Simulation summary

With HSE06 (partly with r2SCAN force constants) + T-matrix and Boltzmann transport, we obtain for substitutional boron on the magnesium site (BMg) in MgO (charge state +1, off-center B, free-carrier scattering neglected) (remark: the same calculation in r2SCAN missed its lab check on dopants that give free carriers; the defect's scattering is probably a little low) a lattice contribution to the thermal conductivity at 300 K with 1 × 10¹⁷ defects per cm³ of 54.8 W/(m·K), a κ_lat(300 K) at a defect concentration of 1×10¹⁸ cm⁻³ of 54.6 W/(m·K), a 300 K lattice thermal conductivity at a defect density of 1E19 cm-3 of 52.7 W/(m·K), a lattice contribution to the thermal conductivity at 300 K with 1 × 10²⁰ defects per cm³ of 41.1 W/(m·K) and a lattice part of the thermal conductivity at 300 K with 1 × 10²¹ defects per cm³ of 21.4 W/(m·K).
Calculations on a hydrogen interstitial next to substitutional aluminum on the titanium site (Hᵢ–Al_Ti) in anatase (TiO₂) (charge 0, C1 symmetry, local vibrational mode: the highest of 2, mainly a stretch of O-H) with r2SCAN meta-GGA yield a deuterium isotopic shift Δν in the harmonic approximation (D substituted for the defect H) of -976.7 cm-1, a ratio of harmonic wavenumbers before and after replacing the H atom in the defect with deuterium of 1.375 and a harmonic isotopic shift on replacing ¹⁶O with ¹⁸O at a site 0.98 Å from the defect's H of -11.1 cm-1.
With harmonic transition-state theory on RPBE//rev-vdW-DF2, we obtain for cyclo[CH(O)CH₂CH₂CHCHCH₂CH₂CH](ads) + O(ads) → cyclo[CCH(O)CH₂CH₂CHCHCH₂CH₂](ads) + OH(ads) on Ir(111) a lg(kf/s⁻¹) at 200 °C, site-normalised, unit coverages of 3.7, a lg(kf/s⁻¹) at 300 °C, site-normalised, unit coverages of 5.4, a lg(kf/s⁻¹) at 400 °C, site-normalised, unit coverages of 6.7 and a log10 of the backward rate constant in site⁻¹ s⁻¹ at 300 °C and unit coverages of 3.2.
Calculations on single Fe atom on unsupported 1H-phase MoSe₂ monolayer with one substitutional O at an upper-face Se site with RPBE on r2SCAN+rVV10 geometries (remark: the same calculation in r2SCAN+rVV10 missed its lab check) yield a −ΔE_ads at the most stable site, relative to the free atom of 1.16 eV, a saddle-point energy for permeation relative to the free atom of -0.01 eV, a ΔE at the most stable site, relative to an adatom on the defect-free sheet of 0.01 eV and a relative energy of the pass-through transition state (zero: adatom on pristine sheet) of 1.16 eV.